Calculated properties

Task: estimate the PET-MAD-S 1.6 (machine-learned potential) result for PbHg2MgTe2S2 [C2] (remark: doubtful: the cell and its end members may not have kept one structure).
Answer: ΔE_mix vs. I-4 PbHg2MgTe4 and I-4 PbHg2MgS4 6.902 meV/atom